First-principles data

At the r2SCAN meta-GGA level, an O atom (bonded to 3 Ga at 1.84 to 2.00 Å) in amorphous Ga-Zn oxide (Ga:Zn = 1:2) (defect-free, quenched sample 1) (remark: such values missed their lab check; a learned potential made the glass) shows a nuclear quadrupole coupling constant C_Q of ¹⁷O of 4.77 MHz and a quadrupolar asymmetry of 0.52.

At the PBE0-D3(BJ)//ωB97X-D3(BJ) level, the gas-phase dissociation CH2OH → CH2 + OH (parent molecule: hydroxymethyl radical) (remark: not checked against measurements) shows a 0 K bond dissociation energy of 4.52 eV.

At the HSE06 on r²SCAN+rVV10 geometries level, titanium-doped Hf0.5Zr0.5O2, antipolar orthorhombic phase (Pbca), dopant concentration 6.25% of cation sites (clamped to the polar phase's (001) plane at -3% biaxial strain, in its own lowest orientation, one quasi-random Hf15Zr15Ti2O64 cell) (remark: not checked against measurements) shows a relative energy with respect to the ferroelectric Pca2_1 film of -82.3 meV per formula unit.

At the transition-state theory on HSE06-D3(BJ)//r²SCAN+rVV10 level, the reaction [C5H13O2Si]* + Mo(PhEt)2 → [C5H13O2Si]Mo(PhEt)* + PhEt (Mo(PhEt)2 = bis(ethylbenzene)molybdenum) at a full inhibitor layer of trimethoxy(propyl)silane (bound by Si(nPr)(OMe)3 + H* → SiC5H13O2* + CH4O; 2.8 per nm²), less one molecule per cell, on amorphous SiO2 with 4.1 OH per 100 Å² of surface (1.45 nm² cell, gas at 10 Pa) (remark: not checked against measurements; from a constrained structure, not a true saddle; one patch of a glass that a learned potential made; the constraint may raise the top; the slab has a lower form; with estimated vibrations) shows a log10 of the rate constant from the adsorbed state in s⁻¹ at 250 °C of -15.4.

According to r²SCAN+rVV10, H2 adsorbed on amorphous HfO2 with 6.7 OH groups per square nanometer and surface-bound MoF5 and F from MoF6 dissociation (one surface oxygen atom abstracted by the molybdenum atom in the relaxed product) (1.19 nm² cell) (remark: not checked against measurements; one patch of a glass that a learned potential made; the precursor's own reaction is doubtful) has a molecular E_ads, negative for exothermic adsorption of -0.08 eV.

At the HSE06 ΔSCF on r²SCAN+rVV10 geometries level, a C atom (in C9H24HfN3; bonded to 3 H and C; one of 3 alike) of the adsorbed product of the step N-H* + Hf(NEtMe)4 → N-Hf(NEtMe)3* + HNEtMe on AlN(10-10) surface with every topmost Al capped by one NH2 and every topmost N by one H (coverage 1.08 per nm²) (remark: its lab check passed, but had no case like this; the product may have lower forms) shows a C 1s BE (vs. E_vac of the adsorbate-free surface, one-point calibration to experiment) of 288.59 eV.

According to B2GP-PLYP-D3(BJ)//ωB97X-D3(BJ), the gas-phase DI channel e⁻ + AsOF → 2e⁻ + AsO⁺ + F (remark: not checked against measurements) has a thermodynamic threshold (T = 0 K) of 13.04 eV.

At the r²SCAN+rVV10 on rescaled rev-vdW-DF2 geometries level, substitutional P on the Ni site 4.4 Å below the Ni-terminated δ-Ni2Si(100) surface (axes b < a < c) (remark: the same calculation in rev-vdW-DF2 missed its lab check on pure metals; the clean slab may be magnetic) shows a formation energy of substitutional P on the Ni site relative to PH3(g) − 3/2 H2(g) and ferromagnetic Ni(s) of 2.29 eV.

At the r2SCAN meta-GGA level, an oxygen vacancy in an O-excess (1.1 nm⁻²) stack of amorphous SiO2 between Ru(0001) electrodes (10.3 Å from the electrode's outer plane at interface 2, in the amorphous SiO2, at a site bonded to 2 Si, 10.5×10¹³ per cm²) (remark: one site in one model; not checked against measurements) shows an E^f at E_F of the metal electrode, vs. O2 molecules of 5.77 eV, a ΔE(O at this site → O interstitial inside the metal electrode), negative if downhill of 6.71 eV and an energy change on moving this site's O atom to the closer interface (negative if energetically favorable) of 2.75 eV.

At the r2SCAN meta-GGA level, an O atom (bonded to 4 In at 2.06 to 2.37 Å) in am-In2O3 (defect-free, quenched sample 3) (remark: such values missed their lab check; a learned potential made the glass; the sign means little, as η is near 1) shows a nuclear quadrupole coupling constant C_Q of ¹⁷O of 3.15 MHz and a quadrupolar asymmetry of 0.96.

According to transition-state theory on optB88-vdW//r²SCAN+rVV10, the reaction Hf(NMe2)4 → C8H23HfN4* + H* (by C-H scission; Hf(NMe2)4 = tetrakis(dimethylamido)hafnium) at a full inhibitor layer of hexafluoroacetylacetone (enol) (bound by Hhfac → C5HO2F6* + ½ H2; 2.5 per nm²) on clean ruthenium (0001) surface (1.57 nm² cell, gas at 10 Pa) (remark: not checked against measurements; the inhibitors move aside, over an unknown barrier; with estimated vibrations) has an Arrhenius activation energy for reaction from the adsorbed state (250 °C) of 0.65 eV, a log10 of the rate constant from the adsorbed state in s⁻¹ at 250 °C of 2.3 and a log10 of the probability of reaction per gas-surface collision at 250 °C of -7.4.

At the r²SCAN+rVV10 level, monoclinic (P21/c) Hf0.5Zr0.5O2 where La occupies 6.25% of the cation sites and F occupies 3.12% of the anion sites (stress-free, one quasi-random Hf15Zr15La2O62F2 cell) shows a mean net Bader charge of La of 2.16 e, a mean net Bader charge of Hf of 2.72 e, a mean net Bader charge of Zr of 2.68 e, a mean net Bader charge of O of -1.35 e and a mean net Bader charge of F of -0.80 e.

At the rev-vdW-DF2 on r²SCAN+rVV10 geometries level, single Ru adatom on a free-standing pristine 1T-SnS2 monolayer (remark: not checked against measurements; assumes that the spin changes freely) shows a ΔE‡ for passage through the sheet, relative to the landing site of 2.04 eV.

At the RPBE on rescaled rev-vdW-DF2 geometries level, Ni/Si-terminated NiSi(010) with one Ni atom 5.0 Å below the surface replaced by Si (axes b < a < c) (remark: the same calculation in rev-vdW-DF2 missed its lab check on pure metals) shows a Si-for-Ni substitutional energy E_subst (reference states: pure solid Si, pure ferromagnetic solid Ni) of 2.47 eV.

According to r²SCAN-D4//rev-vdW-DF2, solid Sn(C12H28NP2Te2)2 (C12H28NP2Te2 has SMILES CC(C)P(=[Te])(N=P([Te-])(C(C)C)C(C)C)C(C)C) (molecular crystal, space group C2/c, 4 formula units per primitive cell) (remark: the same calculation in rev-vdW-DF2 missed its lab check on differences between like compounds) has a ΔE_sub (static, no vibrations) of 192.4 kJ/mol, a sublimation enthalpy at 298 K, estimated as the static lattice energy magnitude minus 2RT of 187.4 kJ/mol and a D4 contribution to ΔE_sub (static) of 141.4 kJ/mol.

According to r²SCAN+rVV10//rev-vdW-DF2, the CH3NHCCH2/Rh(111) adsorption system (remark: the same calculation in rev-vdW-DF2 missed its lab check; the slab's lower magnetic state isn't used) has a ΔE_f (vs. CH4(g), NH3(g), H2(g)) of 2.29 eV.